compound  space group  theory  ε_elec from r2SCAN  observed
Cd3TeSe2  Cmc21, No. 36  DFT-r2SCAN  6.72  -
Rb2NaSbSe4  I-42m, No. 121  DFT-r2SCAN  4.51  -
La3Si2O7Cl3  P21  DFT-r2SCAN  3.59  -
wurtzite-derived Zn2PN3  -  DFT-r2SCAN  5.01  -
AgCd2InS4  I-42m, No. 121  DFT-r2SCAN  5.97  -
α-Zn2V2O7  -  DFT-r2SCAN  4.15  -
SiAs4Se8  P-4, No. 81  DFT-r2SCAN  7.18  -
chalcopyrite CdSiAs2  I-42d, No. 122  DFT-r2SCAN  11.28  electronic permittivity 11.6 (in the basal plane)
Zn2HfO4  P4122, No. 91  DFT-r2SCAN  4.12  -
PbSO3  Pnma, No. 62  DFT-r2SCAN  4.15  -
beta-Ca2SiO4  P21/c  DFT-r2SCAN  3.10  -
chalcopyrite MgSiAs2  -  DFT-r2SCAN  8.66  -